{"formula": "C30H18N10PtS6", "sg": "P-1", "xc": "r2SCAN+rVV10", "hull distance [meV/atom]": 255, "E_coh [eV/atom]": 5.24, "density [g/cc]": 1.98, "spin-orbit-corrected formation energy per atom [eV/atom]": 0.081}
{"formula": "Ti3Cu2Ga intermetallic", "sg": "P4/mmm", "xc": "r2SCAN", "ρ × λ (worst axis) [×10⁻¹⁶ Ω m²]": 41.2}
{"formula": "In1 N2 S1 Y4", "sg": "P-6m2", "xc": "r2SCAN", "indium electric field gradient (V_zz) [×10²¹ V/m²]": -30.4, "EFG asymmetry parameter η at the In site": 0.00, "In NQCC (absolute value) [MHz]": 568, "In NQR frequency ν_NQR (highest line) [MHz]": 94.7, "nitrogen electric field gradient (V_zz) [×10²¹ V/m²]": 0.19, "EFG asymmetry parameter η at the N site": 0.00}
{"formula": "zirconium vanadium oxide ZrV3O9", "sg": "Cc", "xc": "r2SCAN+U shifted to the HSE06 gap", "n(0)": 2.08, "optical permittivity ε_opt": 4.32, "n at 589 nm": 2.57, "birefringence in the long-wavelength limit": 0.102, "Δn(589 nm)": 0.527, "photon energy at which the direct absorption coefficient reaches 1 μm⁻¹ [eV]": 2.04}